Simulation summary

r2SCAN+rVV10 gives the reaction Si2H6(g) → SiH3* + SiH3* (dissociative adsorption; SiH3 goes to the In atom and SiH3 to the Sb atom) at two bonded surface atoms (bare In and bare Sb) on clean InSb(110) (1.80 nm² cell) a QTAIM (Bader) charge of the reacting Sb atom at the transition state of -0.45 e and a QTAIM (Bader) charge of the reacting In atom at the transition state of 0.57 e.